DFT results

At the HSE06 level, Cd5SSe3Te (space group #160) shows a calculated E_gap of 0.0 eV.
At the HSE06 level, MoPt2Se5Te (space group Cm) (+0.75% uniaxial strain along [010]) shows a calculated E_gap of 0.5 eV.
According to PET-OMat-S (machine-learned potential), Cr3Au5 (space group #65) (+1.5% biaxial strain in the (001) plane) (remark: not the ground state) has an elastic strain energy of 3.257 meV/atom and a mean in-plane normal stress in the tension-positive convention of 1.950 GPa.
At the r2SCAN+rVV10 level, Cs2MnF4 (space group I4/mmm) shows a largest on-site spin moment of 4.374 μ_B.
According to LDA, Sr4GeSeBr2 (space group #10) has an average volume per atom of 31 Å³ per atom.
According to HSE06, Ca2Co2Cu (space group #71) (spins parallel) (remark: doubtful: the run may have ended in a false, metastable or unconverged electronic or spin state) has a net spin moment of 0.5 Bohr magnetons per atom.
As measured, Mg2SiO4 (forsterite, Pnma) has a band gap of 8.7 eV (300 K, normal-incidence specular reflectance). According to HSE06, Mg2SiO4 (space group #139) has a calculated smallest direct gap of 6.135 eV.
At the HSE06 level, Ag2TiSe3 (space group #36) (on the lattice of Ag2SnSe3) shows a calculated E_gap of 1.3 eV.